Rb$_{2}$PdBr$_{4}$Cl$_{2}$ (space group No. 139), (101) surface, film 11.8 angstroms in thickness / DFT-r2SCAN / electron affinity 5.50 eV
AgAlTe2 (space group I-42d), P substituting for Ag, 1 in 8 / DFT-r2SCAN / substitution energy 2.49 eV
Rb$_{2}$Mg$_{3}$GeP$_{4}$ (space group No. 21), Si$_{\mathrm{P}}$ center, substituted fraction x = 1/16 / DFT-PBEsol / net spin moment of the cell 1 μB / largest spin moment on one atom 0.253 μB
SrSnS$_{3}$ (space group No. 148) / RS-DDH / theoretical widest gap near the Fermi level 2.873 eV / theoretical gap between filled and empty levels 2.873 eV
Hf$_{3}$P (space group No. 63) / r2SCAN+SOC (remark: doubtful: it includes the strain energy of another functional's geometry) / formation energy -0.85 eV/atom
Be$_{2}$HgZnSe$_{4}$ (space group No. 8), (010) surface, film 9.7 angstroms in thickness / CHGNet 0.3.0 (machine-learned potential) / surface energy 0.16 J/m2
BaSrCrO$_{4}$ (space group No. 11), (010) surface, film 11.5 angstroms in thickness / SevenNet-0 (machine-learned potential) / surface energy 0.39 J/m2
Ga5AlP6 (space group Pmm2), Si substituting for P (site 1 of 4), 1 in 12 / DFT-HSE06 / substitution energy 2.66 eV
SrAgTaS4 (space group P21/m), (100) surface, 11.8 Å film / DFT-r2SCAN / theoretical smallest direct gap 2.093 eV
YSc$_{6}$InN$_{8}$ (space group No. 160), V$_{\mathrm{Sc}}^{0}$ center (site 5 of 6), 48 atoms per supercell / DFT-r2SCAN (remark: doubtful: the moment doesn't fit the electron count, so bands are partly filled on this k-mesh) / theoretical widest gap near the Fermi level 0.603 eV / theoretical gap between filled and empty levels 0.000 eV
ThGe (space group Fm-3m), Si substituting for Ge, 1 in 16 / DFT-r2SCAN / substitution energy 0.41 eV
CuHfNS (space group No. 166), I$_{\mathrm{S}}$ center, substituted fraction x = 1/8 / MACE-MPA-0 (machine-learned potential) / substitution energy 1.33 eV
MgBeSi2As4 (space group I-4), In substituting for Si (site 2 of 2), 1 in 10 / DFT-HSE06 / theoretical widest gap near the Fermi level 1.742 eV / theoretical gap between filled and empty levels 0.000 eV
Ca$_{5}$Zn$_{4}$Ga (space group No. 123), (110) surface, film 10.2 angstroms in thickness / DFT-PBEsol / work function 3.09 eV
MgSc$_{3}$In$_{2}$ (space group No. 123), (110) surface, film 5.0 angstroms in thickness / MACE-MPA-0 (machine-learned potential) / surface energy 0.89 J/m2
TiVNi$_{2}$Si$_{3}$Ge (space group No. 12) / MACE-MPA-0 (machine-learned potential) (remark: doubtful: it relaxed to a cell whose proportions differ from the given one's by over 8%) / shear modulus (Hill average) 55.53 GPa / Young's modulus (Hill average) 150.1 GPa / highest zone-centre vibration of the computed cell 376.2 cm⁻¹ / energy of mixing from TiVNi2Si4 and TiVNi2Ge4 in the I4/mmm structure 19.87 meV/atom / Poisson's ratio (Hill average) 0.352 / longitudinal speed of sound in a polycrystal 6.281 km/s
gamma-LiFeO$_{2}$ / MACE-MPA-0 (machine-learned potential) / volume 9.6 Å³/atom
Rb$_{2}$LaBiSe$_{4}$ (space group No. 10) / M11 / theoretical widest gap near the Fermi level 6.803 eV / theoretical gap between filled and empty levels 6.803 eV
Zn$_{2}$ZrTi$_{2}$SnO$_{10}$ (space group No. 8) / DFT-HSE06 / formation energy -2.51 eV/atom
PdSe (space group No. 131), (101) surface, film 9.5 angstroms in thickness / DFT-r2SCAN / surface energy 0.59 J/m2
MgTiAu$_{4}$, (010) film, ~9 Å thick ({001} of the parent tetragonal lattice), outermost Au replaced by Hg / DFT-PBEsol / mean distance to the nearest neighbour 2.811 Å / height between the outermost atoms 7.699 Å / distance from a replaced site to the nearest atom of the rest of the film 2.921 Å
MnAu2Ga (space group Fm-3m) / PET-OMat-S (machine-learned potential) / lowest optical phonon at the zone centre (negative if imaginary) 78.60 cm⁻¹
Ca$_{3}$ZnN (space group No. 221) / HSE12s / theoretical band gap 0.00 eV
Pt3Ni5 (space group R3m), (11-20) surface, 4.0 Å film / DFT-r2SCAN / theoretical band gap 0.00 eV